Computed values

Calculations on a (110)-oriented In₂Ca₂Sr₂N surface (#141) (film thickness 9.1 Å) with r2SCAN yield a surface energy of 0.79 J/m².

With WC, we obtain for a (100)-oriented TaTi₄N₄ surface (#87) (film thickness 10.0 Å) (remark: doubtful: it includes the strain energy of another functional's geometry) a surface energy of 2.65 J/m².

With HSE06, we obtain for a (11-20)-oriented CaRbCl₃ surface (#161) (film thickness 15.1 Å) a surface energy of 0.24 J/m².

With HSE06, we obtain for a (110)-oriented Ir₅MoV₄ surface (#123) (film thickness 3.9 Å) (remark: doubtful: it includes the strain energy of another functional's geometry) a surface energy of 3.13 J/m².

With MACE-MPA-0 (machine-learned potential), we obtain for a (010)-oriented Ti₇HfN₄ surface (#44) (film thickness 6.9 Å) a surface energy of 2.21 J/m².

With rMS-RPBEl, we obtain for a (110)-oriented RhZrHf₄ surface (#123) (film thickness 4.5 Å) (remark: doubtful: it includes the strain energy of another functional's geometry) a surface energy of 1.55 J/m².

With MACE-MPA-0 (machine-learned potential), we obtain for a (110)-oriented rocksalt NpSe surface (film thickness 6.0 Å) a surface energy of 1.06 J/m².

With r2SCAN, we obtain for a (110)-oriented Cu₂CoSc₃ surface (#123) (film thickness 8.9 Å) a surface energy of 1.52 J/m².

With r2SCAN, we obtain for a (11-20)-oriented RbHS surface (#160) (film thickness 7.7 Å) a surface energy of 0.21 J/m².

Calculations on a (010)-oriented Au₅Ta surface (#38) (film thickness 4.2 Å) with r2SCAN yield a surface energy of 1.26 J/m².

With r²SCAN+SOC, we obtain for the (11-20) surface of KCd2Zn2As3 (R-3m) (10.5 Å film) (remark: doubtful: it includes the strain energy of another functional's geometry) a surface energy of 0.49 J/m².

Calculations on a (11-20)-oriented Sc₂TeSe surface (#187) (film thickness 7.7 Å) with HISS (remark: doubtful: it includes the strain energy of another functional's geometry) yield a surface energy of 0.77 J/m².

Calculations on the (110) surface of MgCu2SiS2Se2 (Fmm2) (11.0 Å film) with BEEF-vdW (remark: doubtful: it includes the strain energy of another functional's geometry) yield a surface energy of 0.64 J/m².

Calculations on a (110)-oriented CuY₂Ca surface (#123) (film thickness 4.9 Å) with PBEsol yield a surface energy of 0.82 J/m².

With PBEsol, we obtain for a (110)-oriented Co₂Fe surface (#12) (film thickness 10.2 Å) a surface energy of 2.86 J/m².

With PET-OMat-S (machine-learned potential), we obtain for a (100)-oriented TlSe-type GaInTe₂ surface (#140) (film thickness 8.3 Å) a surface energy of 0.10 J/m².